Calculated properties

Sr/Ta co-substituted ZrO<sub>2</sub> (monoclinic, P21/c) with cation fractions of 6.25% and 12.5%, respectively (stress-free, one quasi-random Zr26Ta4Sr2O64 cell) was studied in r²SCAN+rVV10, where its mean Ta charge state from Bader partitioning, positive for electron loss equals 3.02 e, its mean Zr charge state from Bader partitioning, positive for electron loss equals 2.68 e, its mean Sr charge state from Bader partitioning, positive for electron loss equals 1.59 e and its mean O charge state from Bader partitioning, positive for electron loss equals -1.33 e.
HfO<sub>2</sub> + 6.25 at.% Ca + 12.5 at.% Ta (cation basis), orthorhombic Pbca, antipolar (stress-free, one quasi-random Hf26Ta4Ca2O64 cell) was studied in r²SCAN+rVV10, where its mean Ta charge state from Bader partitioning, positive for electron loss equals 3.03 e, its mean Hf charge state from Bader partitioning, positive for electron loss equals 2.73 e, its mean Ca charge state from Bader partitioning, positive for electron loss equals 1.58 e and its mean O charge state from Bader partitioning, positive for electron loss equals -1.35 e.